First-principles data

At the GGA-PBEsol level, Na2UO4 (Pbam) (+1.5% shear strain between [010] and [100]) shows a theoretical E$_g$^dir of 1.921 eV.